First-principles data

| compound | symmetry | system | functional | result |
|---|---|---|---|---|
| intermetallic Ni2Cu | P-3m1 | (11-20) slab, 6.3 Å film | PBE | WF 4.52 eV |
| Ni3Si (trinickel silicide) | R-3m | Au-for-Ni substitution, under +1.2% of biaxial strain in the (111) plane, 16.7% Au | r²SCAN | density of states N(E) averaged over approximately EF ± 0.4 eV 0.455 states/eV per atom |